DFT results

We ran optB88-vdW//rev-vdW-DF2 on RuH(PF2)2(PF3)2(ads) → RuH(PF2)2(PF3)(ads) + PF3(ads) on Ru(0001) (remark: this method puts whole depositions too far uphill; a bond is so stretched that an adsorbate may be little more than its pieces) and found that its reaction energy E_rxn, non-interacting separate adsorbates is -0.32 eV.
When the reaction SiBr2CH3* → CH3* + SiBr2* on Mo(110) is calculated with rev-vdW-DF2 (remark: not checked against measurements), the reaction energy E_rxn, non-interacting separate adsorbates is -1.45 eV.